Calculated properties

formula; symmetry; theory; remark; mean density of states in a window of roughly ±0.4 eV centred on EF [states/eV per atom]
scandium gold germanide (Sc4Au3Ge); R-3m; r2SCAN+SOC; doubtful: the average over energy may be far from the value at the Fermi level itself, and can even change the other way; 0.665